Compound, System, Theory, Remark, "Standard deviation of the whole ESR pattern from In, Ga and H hyperfine splittings (mean over 12 sites) [mT]", "Standard deviation of the whole ESR pattern from In, Ga and H hyperfine splittings (lowest of 12 sites) [mT]", "Standard deviation of the whole ESR pattern from In, Ga and H hyperfine splittings (highest of 12 sites) [mT]", "Scatter (1σ) of the standard deviation of the whole ESR pattern from In, Ga and H hyperfine splittings (over 12 sites) [mT]"
"InGaZnO₄ (amorphous, low density, 4.75 g/cm³)", O vacancy holding one H (charge 0; with one electron trapped on metals), HSE06 on r2SCAN geometries, not checked against measurements; a learned potential made the glass; such forms are almost never the stable ones; some sites may ionize in a larger cell, 509.3, 74.8, 841.3, 269.2